Task: estimate the r2SCAN result for an Os(Ga) center in wurtzite GaN (#186) (charge +1, atom: Ga with 4 N at 1.93 to 1.98 Å, 3.2 Å from the defect).
Answer: ground-state Bader charge of Ga 1.61 e and shift in the QTAIM atomic charge of Ga from its value in the defect-free crystal 0.00 e